DFT results

With r2SCAN+D3(BJ), we obtain for Mo incorporated on the P sublattice in Cu$_3$PSe$_4$ (I$\bar{4}$2m, No. 121) (1 out of 5) a calculated energy gap between occupied and unoccupied states of 0.189 eV.